calcium vanadium oxide Ca$_{2}$V$_{3}$O$_{8}$ (C2/m, no. 12), +1.5% isotropic strain within the (001) plane | hybrid DFT (HSE06) | a 11.32 Å | unit-cell parameter b 6.262 Å | c 4.821 Å | calculated density 3.787 g/cm³ | average nearest-neighbor distance ⟨d$_{NN}$⟩ 1.907 Å | shortest Ca–X distance (X in the first shell) 2.319 Å
RhNiPt$_{2}$Al$_{4}$ intermetallic (Imm2, no. 44), under uniaxial strain of -2.4% in the [010] direction | DFT (r2SCAN) (remark: doubtful: the k-mesh, or the interpolation on it, may be too coarse) | a 5.916 Å | c 12.53 Å | shortest Al–X distance (X in the first shell) 2.551 Å | largest Al–ligand distance in the first coordination shell 3.188 Å